First-principles data

- cassiterite (stannic oxide), tin-site cadmium, charge -2, atom: Sn with 6 O at 1.99 to 2.09 Å, 3.2 Å from the defect: r2SCAN ΔSCF (remark: such values missed their lab check, which had only other elements) ΔBE(Sn 3d) vs. defect-free bulk -1.03 eV, initial-state Sn 3d binding-energy shift with respect to the pristine crystal -1.04 eV, final-state relaxation contribution to the Sn 3d BE shift from the perfect-lattice value 0.01 eV